DFT results

We ran HSE06 hybrid DFT on the (10-10) face of Hf2InNi4Zn [P-3m1] (film thickness 10.8 Å) (remark: doubtful: it includes the strain energy of another functional's geometry) and found that its specific surface energy is 2.16 J/m^2.
We ran r2SCAN meta-GGA on the (10-10) face of NbV5 [P-3m1] (film thickness 7.4 Å) and found that its specific surface energy is 2.77 J/m^2.
When the (001) face of Au2In6Pd [Immm] (film thickness 13.7 Å) is calculated with r2SCAN meta-GGA, the specific surface energy is 0.73 J/m^2.
When the (110) face of Bi2Br7Rb [P-1] (film thickness 12.7 Å) is calculated with HISS (remark: doubtful: it includes the strain energy of another functional's geometry), the specific surface energy is 0.14 J/m^2.
When the (001) face of InLiO6Si2 [C2/c] (film thickness 5.1 Å) is calculated with mBEEF (remark: doubtful: it includes the strain energy of another functional's geometry), the specific surface energy is 1.32 J/m^2.
When the (100) face of CuPd2Sc [I4/mmm] (film thickness 8.0 Å) is calculated with DFT-LDA (remark: doubtful: it includes the strain energy of another functional's geometry), the specific surface energy is 2.11 J/m^2.
When the (110) surface of RhPtCu4 [P4/mmm] (7.7 Å film) is calculated with AM05 (remark: doubtful: it includes the strain energy of another functional's geometry), the specific surface energy is 2.31 J/m^2.
We ran HISS on the (110) face of CoGeZr2 [P2_1/m] (film thickness 9.0 Å) (remark: doubtful: it includes the strain energy of another functional's geometry) and found that its specific surface energy is 2.13 J/m^2.
When the (11-20) face of C2SeSnZr4 [P-6m2] (film thickness 8.5 Å) is calculated with DFT (PBEsol), the specific surface energy is 2.13 J/m^2.
We ran vdW-DF3-opt1 on the (11-20) face of In3Se [R-3m] (film thickness 7.8 Å) (remark: doubtful: it includes the strain energy of another functional's geometry) and found that its specific surface energy is 0.46 J/m^2.
When the (100) face of MnSb2Sr [P4/nmm] (film thickness 4.4 Å) is calculated with r2SCAN meta-GGA (remark: not the ground state; doubtful: it includes the strain energy of another functional's geometry), the specific surface energy is 0.55 J/m^2.
We ran DFT (PBEsol) on the (10-10) surface of Nb2Mn3Al [P63/mmc] (8.3 Å film) and found that its specific surface energy is 3.10 J/m^2.
When the (10-10) face of Co2Ga2Ge [P-3m1] (film thickness 3.4 Å) is calculated with HSE06 hybrid DFT (remark: doubtful: it includes the strain energy of another functional's geometry), the specific surface energy is 1.87 J/m^2.
When the (100) face of Ge2La2NSc2 [I4/mmm] (film thickness 6.5 Å) is calculated with PET-OMat-S (machine-learned potential), the specific surface energy is 1.12 J/m^2.
When the (100) surface of YMnFeGe2 [I-4m2] (5.8 Å film) is calculated with MACE-MPA-0 (machine-learned potential), the specific surface energy is 1.54 J/m^2.
When the (100) face of Ge2Ir2La [P4/nmm] (film thickness 6.4 Å) is calculated with MACE-MPA-0 (machine-learned potential), the specific surface energy is 1.24 J/m^2.